With HISS, we obtain for a (001) slab of InBr₂ [Pnna] (10.3 Å thick film) a calculated min. direct gap of 4.080 eV.